Calculations on the (110) surface of NbNi [P4/mmm] (5.7 Å film) with HSE06 hybrid DFT yield a work function Φ of 4.03 eV.